r²SCAN run on Cr2FeC2 [Cmcm] finished: bulk modulus B0 = 199 GPa